1. barium strontium bismuth fluoride BaSrBiF (space group P4/nmm): r²SCAN+D4 (remark: without LO-TO splitting) highest optical phonon frequency at Γ 204 cm-1